With ωB97X-D3(BJ), we obtain for the product complex of the gas-phase ligand exchange Ni(acac)2 + AlI3 → Ni(acac)I + Al(acac)I2 (triplet; acac: acetylacetonate) a length of the additional O-Al bond between the two reactants of 1.80 Å, an order of the additional oxygen-aluminum bond between the two reacting species from Mayer analysis of 0.72, a sum of Hirshfeld charges on the atoms of the first reactant of 0.37 e and an integrated spin density on the atoms of reactant 1 of 1.84. With rev-vdW-DF2, we obtain for an ordered monolayer of the amine C6H7N (R-NH2 → RNH2*, R = phenyl) on clean Pd(111) (5.09 molecules per square nanometre, with 2 in the computational cell) (remark: not checked against measurements; r2SCAN+rVV10's magnetism here may be an artefact; not every molecule is bonded to the surface; without spin, though the layer may be magnetic) an energy of reaction per attached molecule starting from the unfunctionalised substrate and the gas (negative if downhill) of -0.98 eV and a reaction energy per unit area relative to the uncoated surface and gas-phase molecules (negative = favorable) of -5.0 eV/nm². With ωB97X-D3(BJ), we obtain for the transition state of the gas-phase oxidative addition Rh(EtCp)(CO) + HF → RhH(EtCp)F(CO) (singlet-state reaction) a F···H separation in the bond undergoing cleavage of 1.34 Å, a F–H Mayer BO (bond being broken) of 0.32, a length of the forming Rh–F bond of 2.11 Å, a forming-bond Rh-F Mayer BO of 0.38, a length of the forming Rh–H bond of 1.59 Å and a forming-bond Rh-H Mayer BO of 0.59. Calculations on the 18 In atoms in amorphous In-Ga-Zn-O (In:Ga:Zn = 1:1:2) (pristine structure from quench run 8) with HSE06 on r2SCAN geometries (remark: such values missed their lab check, which had only other elements; a learned potential made the glass) yield a site-averaged absolute value of C_Q for ¹¹⁵In (all In sites) of 217 MHz, a mean absolute ¹¹⁵In C_Q of the 8 InO5 sites of 225 MHz and a mean absolute ¹¹⁵In C_Q of the 8 InO6 sites of 181 MHz. Calculations on gaseous i-C3F7OCH3 (name: heptafluoroisopropyl methyl ether) with G0W0@ωB97X-D3(BJ)//ωB97X-D3(BJ) yield a negative of the energy of occupied level 7 relative to vacuum, counted from the highest, degenerate levels grouped of 16.0 eV, a negative of the energy of occupied level 8 relative to vacuum, counted from the highest, degenerate levels grouped of 16.5 eV, a negative of the energy of occupied level 9 relative to vacuum, counted from the highest, degenerate levels grouped of 16.8 eV, a negative of the energy of occupied level 10 relative to vacuum, counted from the highest, degenerate levels grouped of 17.3 eV, a negative of the energy of occupied level 11 relative to vacuum, counted from the highest, degenerate levels grouped of 17.3 eV and a negative of the energy of occupied level 12 relative to vacuum, counted from the highest, degenerate levels grouped of 17.7 eV. With optB88-vdW//rev-vdW-DF2, we obtain for the reaction HCOOH* → COOH* + H* on Mo(110) precovered with 7.1 CO per nm² (1.12 nm² cell) (remark: not checked against measurements) a ΔE_rxn (species adsorbed separately) of -0.47 eV. With r2SCAN, we obtain for migration of the Fe_In–V_In pair in InP (path: the lowest for long-range travel, charge -3) an activation energy for migration of 1.52 eV. Calculations on solute Cr atoms in Zr [P6_3/mmc] with r2SCAN (remark: this method missed its lab check) yield an activation energy for interstitial diffusion at equilibrium, referenced to the most stable site of 1.74 eV. With ωB97X-D3(BJ), we obtain for the pre-reactive complex in the gas-phase reaction of RhCl(PF3)2 with CH3CH(CH3)OH forming Rh(CH3CH(CH3)O)(PF3)2 and HCl (total electron spin 0) a H-Cl internuclear distance for the bond formed in going from reactants to products of 2.38 Å and a Mayer bond order (MBO) of the H–Cl bond created during the reaction of 0.07. With HSE06, we obtain for the scandium-copper pair (Sc_Hf–Cu_i) in baddeleyite-type HfO2 (spin state with total moment 0 μB for defect charge +2 and 1 μB for defect charge +1) (remark: such energies were too low in their lab check) a photon energy of vertical emission on electron capture at charge +2, if radiative of 3.71 eV. With r2SCAN+rVV10, we obtain for the band of the N-Si stretch of Si bonded to three C and N (mixed with the Ti-N stretch of N bonded to Si and five Ti; motion of the slab's own bonds; one mode per cell) at the reacting site after the step SiMe3Cl → SiMe3* + Cl* on bare TiN(100) (1.2 nm² surface cell) (remark: the product may have lower forms) an average length of the stretching bonds of 1.763 Å, a bond-parallel Cartesian force constant k∥ between the two bonded atoms of 14.5 eV/Å² and a fraction of the band's vibrational character from the assigned motion of 43 %. With rev-vdW-DF2, we obtain for a 6-atom Mn cluster on bare GaAs(110) (unreacted with the surface) (remark: the same calculation in r2SCAN+rVV10 missed its lab check; a larger cell may hold a lower, longer shape; rests on an intact structure that is metastable against reacting with the surface; its magnetic state differs between methods; the flat form isn't level) an energy change on going from the flat-lying to the heaped or upright form of 0.18 eV. Calculations on vacancy-assisted osmium migration in HfC [Fm-3m] (C-site substitutional–vacancy pair, vacancy also on the C site) with PBEsol on r2SCAN geometries (remark: the same calculation in r2SCAN missed its lab check) yield an activation energy of diffusion at a fixed vacancy concentration of 1.95 eV. Calculations on gaseous BaCl (name: barium monochloride) with G0W0@ωB97X-D3(BJ)//ωB97X-D3(BJ) (remark: not checked against measurements) yield a negative of the energy of occupied level 1 relative to vacuum, counted from the highest, degenerate levels grouped of 5.1 eV, a negative of the energy of occupied level 2 relative to vacuum, counted from the highest, degenerate levels grouped of 10.3 eV, a negative of the energy of occupied level 3 relative to vacuum, counted from the highest, degenerate levels grouped of 10.7 eV and a negative of the energy of occupied level 4 relative to vacuum, counted from the highest, degenerate levels grouped of 22.6 eV. Calculations on single Zr atom on freestanding 1T-TiS2 monolayer with one S vacancy in the top S layer with RPBE on r2SCAN+rVV10 geometries (remark: the same calculation in r2SCAN+rVV10 missed its lab check; the atom pulls one of the sheet's from its place; a lower state that displaces an atom of the sheet isn't counted) yield an E_bind at the most favourable binding site, free-atom reference, positive when bound of 5.90 eV and a ΔE at the most stable site, relative to an adatom on the defect-free sheet of 0.27 eV. Calculations on an ordered monolayer of the carboxylic acid C7H6O2 (R-COOH → RCOO* + ½ H2, R = phenyl) on bare WC(0001), ending in W (4.55 molecules per square nanometre, with 2 in the computational cell) with BEEF-vdW on rev-vdW-DF2 geometries (remark: not checked against measurements) yield an energy of reaction per attached molecule starting from the unfunctionalised substrate and the gas (negative if downhill) of -1.98 eV and a WF of the uncoated surface of 5.11 eV.